DFT results

According to r²SCAN, Cs4ZnBeSn2Te8 (Cc, no. 9) has a cell volume per atom of 41.2 Å³ per atom.

According to GGA-PBEsol, Ti6Os5Cd (P4/mmm) has a mass per unit volume of 12.51 g cm⁻³ and a total DOS at the Fermi energy of 0.43 per eV per atom.

According to r2SCAN+rVV10, LiIn4AlSe3S5 (R3m, no. 160) has a mass per unit volume of 4.73 g cm⁻³, a signed distance to the hull of all other phases (positive above) of 67 meV atom⁻¹ and a cohesive energy Ec of 3.69 eV atom⁻¹.

According to r²SCAN, Ni4Be2GeSi (P4/mmm) has a cell volume per atom of 10.2 Å³ per atom.